GGA-PBEsol gives AgBS2 (P2_1) a formation energy of -0.23 eV per atom. r²SCAN gives the (001) face of Pb2O3 (P2_1/c) (14.4 Å film) an electron affinity of 4.43 eV. r²SCAN predicts that CdGa2GeO6 (C2/c) has a shortest distance between two atoms of 1.749 Å. r²SCAN gives a neutral zinc-site vacancy in BeZnSn2As4 (I-42m) (32-atom cell, from the pure elements) a formation energy of 2.76 eV. r²SCAN gives a lithium substitutional on aluminum in B2 PdAl (Pm-3m) (1 in 16) a density of states within about 0.4 eV of the Fermi level of 0.307 states/eV per atom. HSE predicts that an indium substitutional on scandium in YScPd (P31m) (1 in 9) has a density of states within about 0.4 eV of the Fermi level of 0.726 states/eV per atom. r²SCAN gives La3Rh2In3 (C2/m) a density of states within about 0.2 eV of the Fermi level of 0.493 states/eV per atom. GGA-PBEsol predicts that Ag4In (R-3m) has a formation energy of 0.04 eV per atom. r2SCAN+rVV10 gives a neutral sulfur-on-molybdenum antisite defect (next to 2 S, 2 Se and 2 Te) in ordered MoS0.25Se0.75Te (P1) (24-atom cell, from the pure elements) a formation energy of 4.30 eV. r2SCAN-L predicts that Hf2Ni12P7 (P-6) has a density of states within about 0.4 eV of the Fermi level of 0.480 states/eV per atom. r²SCAN predicts that ordered BeZn2Te0.5Se2.5 (Cm) has a mean electron effective mass of 0.16 electron masses. rVV10 gives a two-dimensional crystal of PbGeI4 (C2/m) (4 layers) a cleavage energy of 0.27 J/m².